formula & case & theory & remark & result \\
\hline
indium zinc oxide (amorphous, 1 In per 3 Zn) & Zn atom (bonded to 4 O; 3.98 Å from the defect) at an O vacancy holding one H (charge +1; as H on metal; the missing O was bonded to 4 Zn; nearest metals Zn at 1.9 Å, Zn at 2.0 Å, Zn at 2.1 Å, Zn at 2.7 Å and Zn at 3.4 Å) & r2SCAN & such values missed their lab check; a learned potential made the glass & zinc-67 quadrupolar coupling C_Q 25.6 MHz; EFG asymmetry parameter η 0.18 \\
second intermediate in the aqueous cleavage of the Si-H bond of SiH(NH2)2-H (a cluster model of hydrogen-rich nitride or polysilazane) by F⁻ & 3 further explicit waters, etchant at 1 mol/L, associative path; at this point: adduct & B3LYP-D4/C-PCM & - & length of the Si–H bond to the leaving group 1.521 Å \\